DFT results

[DFT (r2SCAN)] η-Ta2N3: ρ = 13.49 g/cm³, energy above the lowest-energy combination of other phases = 55 meV atom⁻¹, cohesive energy of the solid = 7.29 eV/atom, D(E_F) = 0.258 per eV per atom
[DFT (PBEsol)] CaZrTa2N4 [P-3m1], wavelength: 633, thickness: 10: solar absorptance of a flat surface = 51 %, light transmittance τ_v for a 10-nm-thick layer = 25 %, spectral bandwidth of optical hyperbolicity = 0.00 eV